First-principles data

When the reaction W-O + NH3 → W-NH2 + H-O of one molecule with one W-O bond in amorphous WO3 (at one 1.94 Å bond picked for a low transition state, with the attacked W bonded to 5 O, and the leaving O to 2 W at an angle of 105° to the bond) is calculated with r²SCAN+rVV10 (remark: not checked against measurements; a learned potential made the glass; other bonds change too; its cells are open ones, with large voids; the search is unsure in glasses with a metal; counted from a lower form of the glass), the energy of the pre-reaction complex relative to the gas-phase molecule and the bare glass is -1.83 eV.